Computed values

Task: estimate the hybrid DFT (HSE06) result for Tl2YNpSe4 in P2/m.
Answer: calculated bandgap energy 1.84 eV

Q: What does hybrid DFT (HSE06) give for YNb4N6 in Cmcm?
A: The calculated bandgap energy is 0.00 eV.

Task: estimate the hybrid DFT (HSE06) result for La2GeS in I41/amd.
Answer: calculated bandgap energy 0.00 eV

Task: estimate the hybrid DFT (HSE06) result for TlIn2PaSe4 in P2/m.
Answer: calculated bandgap energy 0.00 eV

Task: estimate the hybrid DFT (HSE06) result for RbMgSn in C2/m.
Answer: calculated bandgap energy 0.41 eV

Q: What does hybrid DFT (HSE06) give for LiRh4In3 in I4/mmm?
A: The calculated bandgap energy is 0.00 eV.

Q: What does hybrid DFT (HSE06) give for Ca2NbN3 in C2/c?
A: The calculated bandgap energy is 2.05 eV.

Q: What does hybrid DFT (HSE06) give for KHg2AlBr4 in P1?
A: The calculated bandgap energy is 2.40 eV.

Q: What does hybrid DFT (HSE06) give for BaNp2F8 in C2/m?
A: The calculated bandgap energy is 3.83 eV.

Task: estimate the hybrid DFT (HSE06) result for CsSrTiBr6 in P1.
Answer: calculated bandgap energy 2.64 eV

Task: estimate the r2SCAN+rVV10 result for BaSrSb2As2 in Pm.
Answer: calculated bandgap energy 0.00 eV

Task: estimate the DFT (r2SCAN) result for BaCaN4 in C2.
Answer: calculated bandgap energy 0.00 eV

Task: estimate the r2SCAN+rVV10 result for SrMgCl4 in I41/a.
Answer: calculated bandgap energy 6.00 eV

Task: estimate the hybrid DFT (HSE06) result for LaPdP in P-6m2.
Answer: calculated bandgap energy 0.00 eV

Task: estimate the DFT (r2SCAN) result for CaAu2Zn in R-3m.
Answer: calculated bandgap energy 0.00 eV

Task: estimate the DFT (r2SCAN) result for CrNi2 in I4/mmm.
Answer: calculated bandgap energy 0.00 eV

Task: estimate the hybrid DFT (HSE06) result for Sr4Bi4Mn2Nb4O23 in C2/m.
Answer: calculated bandgap energy 2.14 eV

Q: What does hybrid DFT (HSE06) give for CaAu6Sn2 in P4/mmm?
A: The calculated bandgap energy is 0.00 eV.

Task: estimate the DFT (r2SCAN) result for Nb2Co2GaSb in I-42d.
Answer: calculated bandgap energy 0.98 eV

Q: What does hybrid DFT (HSE06) give for CaY6S8 in Fm-3m?
A: The calculated bandgap energy is 0.00 eV.

Q: What does hybrid DFT (HSE06) give for EuCrOsO6 in P-31c?
A: The calculated bandgap energy is 0.45 eV.

Q: What does hybrid DFT (HSE06) give for RaAl(BO3)F2 in P-62c?
A: The calculated bandgap energy is 7.74 eV.

Q: What does hybrid DFT (HSE06) give for NaGe3SbTe5 in R3m?
A: The calculated bandgap energy is 1.11 eV.

Task: estimate the hybrid DFT (HSE06) result for Rb2MnSe3 in Cmcm.
Answer: calculated bandgap energy 0.00 eV